Simulation summary

r2SCAN+rVV10 predicts that the K-La-Ga compound KLa₃Ga₄ (space group Pmmn) has an E_f of -0.60 eV per atom.
r2SCAN predicts that MgCdS₂ (magnesium cadmium sulfide) (space group R32) has an E_f of -1.13 eV per atom.
r2SCAN+rVV10 gives PbCdZn₄BeIn₈Se₂₀ (space group I4̄) an E_f of -0.68 eV per atom.
HSE06 predicts that Cu₃Mg₂SbO₆ (space group C2/m) has an E_f of -1.61 eV per atom.
r2SCAN predicts that Zn₂Mo₃O₈ (zinc molybdenum oxide) (space group P6₃mc) has an E_f of -2.00 eV per atom.
r2SCANh predicts that SiC (space group P2₁) has an E_f of -0.28 eV per atom. Experiment gives SiC (phase not stated) a formation enthalpy of -66.2 kJ/mol (298 K).
r2SCAN predicts that Al₂SiS (space group I4̄2d) has an E_f of -0.44 eV per atom.
r2SCAN predicts that HfVB₄ (hafnium vanadium boride) (space group Immm) has an E_f of -0.84 eV per atom.
HSE06 gives K₆MgSi₈ (potassium magnesium silicide) (space group Pa3̄) an E_f of -0.03 eV per atom.
r2SCAN predicts that Fe₂Co₄PdPt₈Al (space group P4/mmm) has an E_f of -0.32 eV per atom.
r2SCAN+rVV10 gives Ho₂(SeO₃)₃ (space group P6₃/m) an E_f of -2.04 eV per atom.
r2SCAN+rVV10 gives K₅AuSe₂ (potassium gold selenide) (space group I4/mcm) an E_f of -1.02 eV per atom.
r2SCAN predicts that CaCoRuSi₂ (calcium cobalt ruthenium silicide) (space group P4/nmm) has an E_f of -0.62 eV per atom.
r2SCAN predicts that UAl₂Si (uranium aluminum silicide) (space group P4/mmm) has an E_f of -0.32 eV per atom.
r2SCAN+rVV10 gives Pb₈Tb₁₈MnI₁₈ (lead terbium manganese iodide) (space group Cm) an E_f of -1.18 eV per atom.
r2SCAN gives Ti9Nb9Zn17Ga37 (space group Cmmm) (no spin) an E_f of -0.33 eV per atom.
HSE06 predicts that Zn₁₅Hf₁₆RuO₄₈ (zinc hafnium ruthenium oxide) (space group R3) has an E_f of -2.70 eV per atom.
r2SCAN predicts that WCrSn (space group I4/mmm) has an E_f of 0.18 eV per atom.
r2SCAN gives In₂O₃ (indium oxide) (space group Pbcn) an E_f of -1.81 eV per atom. Measurements on In2O3 (Ia-3) find a formation enthalpy of -907.1 kJ/mol (298 K).
r2SCAN predicts that Sr₂Sc₇Hf₂In₃C₃O₂ (space group Pmm2) has an E_f of -1.20 eV per atom.
r2SCAN gives the Pt-Zn compound PtZn₃ (space group Pmmn) an E_f of -0.42 eV per atom.
r2SCAN+rVV10 gives CsCuSnS₃ (cesium copper tin sulfide) (space group Pm) an E_f of -0.73 eV per atom.
r2SCAN predicts that the Sr-Cu-Ga compound Sr₂Cu₂Ga (space group Immm) has an E_f of -0.20 eV per atom.
r2SCAN predicts that CaHf3N4 (space group Cmmm) has an E_f of -1.85 eV per atom.